crystal & case & theory & remark & result \\
\hline
CH₃C(O)CC(CH₂)O/Ir(211) & - & rev-vdW-DF2 & this method missed its lab check & formation energy relative to CH₄(g), H₂O(g) and H₂(g) 4.22 eV \\
HfO₂ in the polar orthorhombic Pca2_1 phase & film orientation (101), biaxial strain ε = -3% & HSE06 on r2SCAN+rVV10 geometries & not checked against measurements & theoretical E_gap 6.13 eV \\